Simulation summary

Task: estimate the r²SCAN+U result for MnFeGaO4 [Imma].
Answer: volumetric mass density 5.30 g/cm^3 and E_compound − E_competing phases 8 meV/atom

Q: What does DFT-r2SCAN give for LaP2 [Cc]?
A: The volumetric mass density is 4.78 g/cm^3, the E_compound − E_competing phases is -17 meV/atom and the cohesive energy per atom is 4.84 eV per atom.
When it is measured, the density is 4.86 g/cm³ (high-temperature LaAs2 type, single crystal).

Q: What does rev-vdW-DF2 give for Ca2In2SeS4 [P-3m1]?
A: The volumetric mass density is 3.70 g/cm^3 and the E_compound − E_competing phases is 56 meV/atom.

Task: estimate the r²SCAN+rVV10 result for LuGaO3 [P63cm].
Answer: volumetric mass density 8.31 g/cm^3, E_compound − E_competing phases 13 meV/atom and cohesive energy per atom 6.29 eV per atom
In the lab, LuGaO3 (phase not stated) shows a density of 8.8 g/cm³.

Task: estimate the r²SCAN+rVV10 result for Y3Cu2In3 [P-62m].
Answer: volumetric mass density 6.79 g/cm^3, E_compound − E_competing phases 51 meV/atom, cohesive energy per atom 4.14 eV per atom and DOS at E_F 0.53 per eV per atom

Q: What does DFT-r2SCAN give for SrZn2Ge2 [I4/mmm]?
A: The volumetric mass density is 5.96 g/cm^3, the E_compound − E_competing phases is -14 meV/atom, the cohesive energy per atom is 2.92 eV per atom and the DOS at E_F is 0.17 per eV per atom.

Task: estimate the DFT-r2SCAN result for Zr3N4 [Cmcm].
Answer: volumetric mass density 6.38 g/cm^3 and cohesive energy per atom 6.95 eV per atom
As measured, Zr3N4 (phase not stated) has a density of 5.9 g/cm³.

Q: What does DFT-r2SCAN give for Sc2Co [I4/mcm]?
A: The volumetric mass density is 4.40 g/cm^3, the E_compound − E_competing phases is 63 meV/atom and the DOS at E_F is 0.97 per eV per atom.

Task: estimate the DFT-r2SCAN result for Mn3Si [Fm-3m].
Answer: volumetric mass density 7.12 g/cm^3, E_compound − E_competing phases 80 meV/atom, cohesive energy per atom 3.79 eV per atom and DOS at E_F 0.52 per eV per atom
Experimentally, Mn3Si (Fm-3m) has a density of 6.6 g/cm³ (cubic, theoretical density).

Task: estimate the DFT-r2SCAN result for Ca4Al2Si2O11 [C2].
Answer: volumetric mass density 3.62 g/cm^3, E_compound − E_competing phases 34 meV/atom and cohesive energy per atom 6.24 eV per atom

Task: estimate the r²SCAN+rVV10 result for Ho3TlS [Pnma].
Answer: volumetric mass density 9.68 g/cm^3, E_compound − E_competing phases 6 meV/atom and DOS at E_F 0.48 per eV per atom

Task: estimate the DFT-r2SCAN result for B2AsP [I-42d].
Answer: volumetric mass density 4.19 g/cm^3, E_compound − E_competing phases 17 meV/atom and cohesive energy per atom 4.95 eV per atom

Task: estimate the DFT-r2SCAN result for Fe3Co4Ge2 [P-3m1].
Answer: volumetric mass density 8.72 g/cm^3, E_compound − E_competing phases 33 meV/atom, cohesive energy per atom 4.68 eV per atom and DOS at E_F 0.53 per eV per atom

Task: estimate the DFT-r2SCAN result for ordered Zr0.25Ti0.75 [P63/mmc].
Answer: volumetric mass density 5.17 g/cm^3, E_compound − E_competing phases 45 meV/atom, cohesive energy per atom 4.89 eV per atom and DOS at E_F 1.00 per eV per atom

Task: estimate the DFT-r2SCAN result for MnSn2O6 [P42/mnm].
Answer: volumetric mass density 6.44 g/cm^3, E_compound − E_competing phases 44 meV/atom and cohesive energy per atom 4.82 eV per atom

Task: estimate the r²SCAN+U result for CaTiF5 [C2/c].
Answer: volumetric mass density 2.90 g/cm^3 and E_compound − E_competing phases 0 meV/atom

Task: estimate the DFT-r2SCAN result for Ti2ReB2 [P4/mbm].
Answer: volumetric mass density 9.06 g/cm^3, E_compound − E_competing phases -45 meV/atom, cohesive energy per atom 6.76 eV per atom and DOS at E_F 0.21 per eV per atom

Task: estimate the DFT-r2SCAN result for Ba2PdSi3 [Fmmm].
Answer: volumetric mass density 5.01 g/cm^3, E_compound − E_competing phases -18 meV/atom, cohesive energy per atom 4.34 eV per atom and DOS at E_F 0.58 per eV per atom

Task: estimate the DFT-r2SCAN result for TbScGe [I4/mmm].
Answer: volumetric mass density 6.57 g/cm^3, E_compound − E_competing phases -30 meV/atom and DOS at E_F 0.54 per eV per atom

Q: What does DFT-r2SCAN give for PdTiF6 [R-3]?
A: The volumetric mass density is 4.12 g/cm^3, the E_compound − E_competing phases is -34 meV/atom and the cohesive energy per atom is 4.58 eV per atom.

Task: estimate the DFT-r2SCAN result for Ba3Pt4As4 [Immm].
Answer: volumetric mass density 9.89 g/cm^3, E_compound − E_competing phases 282 meV/atom, cohesive energy per atom 4.43 eV per atom and DOS at E_F 0.51 per eV per atom

Task: estimate the r²SCAN+U result for SrV13O18 [P1].
Answer: volumetric mass density 5.06 g/cm^3 and E_compound − E_competing phases 3 meV/atom

Q: What does DFT-r2SCAN give for ordered In0.5Ga0.5O [Pbca]?
A: The volumetric mass density is 6.03 g/cm^3, the E_compound − E_competing phases is 183 meV/atom and the cohesive energy per atom is 4.24 eV per atom.

Task: estimate the DFT-r2SCAN result for ZrTi2Sb [Cmcm].
Answer: volumetric mass density 6.41 g/cm^3, E_compound − E_competing phases -30 meV/atom, cohesive energy per atom 4.98 eV per atom and DOS at E_F 0.51 per eV per atom

Task: estimate the DFT-r2SCAN result for Cu2CoSnS4 [I-42m].
Answer: volumetric mass density 4.63 g/cm^3 and E_compound − E_competing phases -8 meV/atom
When it is measured, the density is 4.577 g/cm³ (tetragonal, calculated from lattice parameters, X-ray).

Task: estimate the DFT-r2SCAN result for KAlF4 [P21/m].
Answer: volumetric mass density 2.89 g/cm^3, E_compound − E_competing phases -9 meV/atom and cohesive energy per atom 4.98 eV per atom

Q: What does DFT-r2SCAN give for CuInAl4S8 [R3m]?
A: The volumetric mass density is 3.48 g/cm^3, the E_compound − E_competing phases is 29 meV/atom and the cohesive energy per atom is 4.22 eV per atom.

Task: estimate the DFT-r2SCAN result for TiV6Mo5 [P3m1].
Answer: volumetric mass density 7.93 g/cm^3, E_compound − E_competing phases 38 meV/atom, cohesive energy per atom 5.15 eV per atom and DOS at E_F 0.82 per eV per atom

Task: estimate the DFT-r2SCAN result for BiZrO4 [P-1].
Answer: volumetric mass density 7.60 g/cm^3, E_compound − E_competing phases 44 meV/atom and cohesive energy per atom 5.60 eV per atom

Task: estimate the DFT-r2SCAN result for Ni5Pd4 [I4/mmm].
Answer: volumetric mass density 10.49 g/cm^3, E_compound − E_competing phases 31 meV/atom, cohesive energy per atom 4.39 eV per atom and DOS at E_F 1.12 per eV per atom

Task: estimate the DFT-r2SCAN result for Er3RhZn2 [P-3m1].
Answer: volumetric mass density 9.89 g/cm^3, E_compound − E_competing phases 6 meV/atom and DOS at E_F 0.50 per eV per atom

Q: What does r²SCAN+U+rVV10 give for Sr2CuTeO6 [I4/m]?
A: The volumetric mass density is 6.18 g/cm^3 and the E_compound − E_competing phases is -26 meV/atom.